DFT results

compound  space group  system  functional  result
Mn2NiPdPt2Ru2  C2/m  cell parameters taken from Fe2Pt2PdMn2Ni  DFT (r2SCAN)  density of electronic states g(E) within roughly 0.2 eV on either side of the Fermi level 1.069 states/eV per atom; degree of spin polarisation around EF 7.94 %; arithmetic mean of the Voigt and Reuss shear moduli 68.94 GPa; VRH-averaged elastic modulus E 185.5 GPa; max. atomic spin moment ms 3.853 μ_B; νH 0.345
Pt2Si  I4/mmm  -  DFT-PBEsol  density of electronic states g(E) within roughly 0.2 eV on either side of the Fermi level 0.249 states/eV per atom; mean Fermi velocity ⟨vF⟩ 10.54 10⁵ m/s
CaORh  P42/mmc  -  DFT-PBEsol  density of electronic states g(E) within roughly 0.2 eV on either side of the Fermi level 0.823 states/eV per atom
Cu2GaInPd4  I4/mmm  -  OFR2  density of electronic states g(E) within roughly 0.2 eV on either side of the Fermi level 0.211 states/eV per atom
TiVInC  P63mc  -  DFT (LDA)  density of electronic states g(E) within roughly 0.2 eV on either side of the Fermi level 0.598 states/eV per atom
Au4W  I4/m  -  DFT (LDA)  density of electronic states g(E) within roughly 0.2 eV on either side of the Fermi level 0.984 states/eV per atom
Pd3In  Pm-3m  +3.6% biaxial strain in the (110) plane  DFT-PBEsol  density of electronic states g(E) within roughly 0.2 eV on either side of the Fermi level 0.813 states/eV per atom; mean Fermi velocity ⟨vF⟩ 3.527 10⁵ m/s; E(ε) − E(0) 28.65 meV/atom; ⟨σ∥⟩ (tension positive) 8.160 GPa
InNbRuSc  P4mm  -  SCAN  density of electronic states g(E) within roughly 0.2 eV on either side of the Fermi level 0.693 states/eV per atom; mean Fermi velocity ⟨vF⟩ 2.703 10⁵ m/s